Co2Pt5Ni5 in C2/m, Ag substituting for Pt (next to 8 Ni and 4 Pt), 1 in 15; HSEsol; max. atomic spin moment ms 2.315 μ_B
K6O2Se in P-31m; MACE-MPA-0 (machine-learned potential); mean atomic volume 33.1 Å^3/atom
Rb2Ag2SeTe in P-6m2, point defect Cu(Ag) (next to 3 Te), substitution level 1/8; DFT (PBEsol); substitutional energy 0.09 eV
In3GaAs4 in Amm2, point defect Al(Ga), substitution level 1/4; DFT (r2SCAN); substitutional energy -0.38 eV